DFT results

We ran HSE06 hybrid DFT on the (001) surface of ErBi2O4Cl in P4/mmm (top layer a half-occupied layer of Cl, then Bi, from the bulk band edges) (remark: 4f levels left out) and found that its E_vac − E_CBM is 4.91 eV.
We ran r2SCAN with HSE06 band edges on substitutional Mg on the In site (Mg(In)) in In6TeO12 in R-3 and found that its E_ZPL (electron capture, initial charge 0) is 1.86 eV, its lattice reorganization energy λ (e⁻ capture, initial q = 0) is 0.96 eV, its mean phonon energy ħω for electron capture at q = 0 is 51 meV, its lower bound on the Huang–Rhys factor S for electron capture in charge state 0 is 18.8, its classical activation energy for non-radiative electron capture by a centre of charge 0 is 0.22 eV and its free-to-bound emission peak (radiative electron capture, initial q = 0) is 0.91 eV.
We ran HSE06 hybrid DFT on substitutional Mg on the Ga site (Mg(Ga)) in GaAlO3 in R32 (remark: further charges may be stable) and found that its E_ZPL (electron capture, initial charge 0) is 5.39 eV, its lattice reorganization energy λ (e⁻ capture, initial q = 0) is 1.38 eV, its mean phonon energy ħω for electron capture at q = 0 is 67 meV, its lower bound on the Huang–Rhys factor S for electron capture in charge state 0 is 20.6, its classical activation energy for non-radiative electron capture by a centre of charge 0 is 2.91 eV and its free-to-bound emission peak (radiative electron capture, initial q = 0) is 4.01 eV.
We ran r2SCAN+rVV10 on the (001) surface of GdTe2 in P4/nmm (top layer Te, then Gd) and found that its isotropic part of the surface stress tensor (positive for tension) is 2.0 N/m.
We ran r2SCAN+rVV10 with HSE06 band edges on substitutional Ni on the Zn site (Ni(Zn)) in La3ZnGaSe7 in P6_3 (growth conditions most conducive to defect formation) and found that its defect formation energy at the valence band maximum (q = +2) is 1.06 eV, its defect formation energy at the valence band maximum (q = 0) is 0.26 eV, its defect formation energy at the valence band maximum (q = -1) is 0.84 eV, its defect formation energy at the valence band maximum (q = -2) is 2.32 eV and its defect formation energy at the valence band maximum (q = -3) is 4.88 eV.
We ran HSE06 hybrid DFT on the (11-1) surface of Fe(SO4)F in C2/c (top layer O, then S, O and 2 O, from the bulk band edges) and found that its E_vac − E_CBM is 7.35 eV.
We ran HSE06 hybrid DFT on PtSeS in P2_1/m and found that its calculated monolayer band gap is 2.29 eV.
We ran HSE06 hybrid DFT on the S-vacancy pair (S(C)–V(Si)) in 4H-SiC in P6_3mc (remark: S_C–v_Si can rearrange into a lower defect; another spin is within 0.1 eV) and found that its spin magnetic moment in the +1 charge state is 1 Bohr magnetons and its spin magnetic moment in the 0 charge state is 2 Bohr magnetons.
We ran r2SCAN+rVV10 on Bi3InSe6 in R3m and found that its E_f is -0.49 eV atom⁻¹.
We ran r2SCAN meta-GGA on the (111) surface of Ce3Tl5 in Cmcm (ending in Ce over Ce and 3 Tl) and found that its electron work function is 3.10 eV.
When interstitial H (H(i)) diffusion in InP (q = +1) is calculated with RPA+ on r2SCAN's orbitals, the 3D migration barrier is 0.99 eV.
We ran r2SCAN meta-GGA on the (101) surface of PuCu2Si2 in I4/mmm (ending in Cu over Si) and found that its electron work function is 4.71 eV.
We ran HSE06 hybrid DFT on a random alloy of ZnTe0.889S0.111 in F-43m and found that its calculated fundamental gap including spin–orbit effects is 1.95 eV and its calculated Eg bowing factor is 2.55 eV.
When the (10-11) surface of MgMn(CO3)2 in R-3 (top layer a half-occupied layer of MgO2, then CO, from the bulk band edges) is calculated with r2SCAN+U, the ionization energy is 6.11 eV.
We ran r2SCAN+rVV10 on Mn2TeSe3 in Pm and found that its net magnetization is 1.02 μB per atom.
We ran r2SCAN+rVV10 on a random solid solution of In2.5Ga4.5Te10 in R32 and found that its E_f is -0.40 eV atom⁻¹.
When the (110) surface of NiAl2O4 in P4_122 (top layer a half-occupied layer of Al, then Ni2Al2O6, from the bulk band edges) is calculated with HSE06 hybrid DFT, the ionization energy is 6.51 eV.
When substitutional Gd on the Ag site (Gd(Ag)) in Ag6W3O8(TeO3)4 in C2/c (Wyck. 8f, x/a = 0.11, y/b = 0.15, z/c = 0.7) is calculated with HSE06 hybrid DFT (remark: further charges may be stable; 4f levels left out), the (2+/0) charge transition level above the VBM is 2.77 eV and the (2+/0) charge transition level below the CBM is 1.12 eV.
We ran r2SCAN meta-GGA on the (100) surface of SrRuO3 in Cm (top layer Ru, then Sr, from the bulk band edges) and found that its ionization energy is 3.87 eV.
When the (021) surface of ZrPt in Cmcm (ending in Pt over Zr) is calculated with r2SCAN meta-GGA, the electron work function is 3.70 eV.
We ran r2SCAN meta-GGA on the Ca_Y + Y_Ca antisite pair in CaYRhPd in F-43m (charge: 0) and found that its formation energy of a pair of neighbouring anti-site defects is -0.12 eV.
When the C-Zr pair (C(Al)–Zr(Al)) in corundum (Al2O3) is calculated with PBE0, the complex binding energy (C(Al) (q = +1) + Zr(Al) (q = +1) ⇌ (C(Al)–Zr(Al)) (q = +2), > 0 is attractive) is 0.66 eV.
We ran r2SCAN meta-GGA on the (100) surface of Fe5Ga2B2 in Cmce (ending in Ga over 2 Fe) and found that its surface formation energy is 1.44 J m-2.
When the (110) surface of TiTaN2 in P4/mmm (top layer TiTaN2, then TiTaN2) is calculated with r2SCAN meta-GGA, the surface formation energy is 1.34 J m-2.